Computed values

formula & system & functional & remark & transition level above valence band of monoclinic ZrO2 (0/-1) [eV] \\
\hline
H_i near the m-ZrO$_{2}$(001)/a-SiO$_{2}$ interface & 0.4 Å into the amorphous SiO2 from interface 1, bonded to 1 O at charge +1, bonded to 2 Zr at charge -1 & r2SCAN & one site in one model; a metastable level in HSE06; the H stays a proton, with its electrons on the stack's own atoms; its depth differs with its charge; the same calculation in HSE06 missed its lab check & 2.73 \\